Simulation summary

Calculations on an N atom (in C12H35HfN4; bonded to H, 2 C and Hf; donating an H bond to O; one of 3 alike) of reacted Hf(NEtMe)4 (turned into C12H35HfN4 (with H3 from the slab, on O)) on TiN(111) with a complete O monolayer at the would-be N positions and 1/3 ML of H bound to O (θ = 0.62 nm⁻²) with r²SCAN ΔSCF on r²SCAN+rVV10 geometries (remark: its lab check passed, but had no case like this; an idealized termination; other products may be lower) yield a N 1s core-level shift excluding final-state screening, relative to the same line of the substrate of 1.89 eV.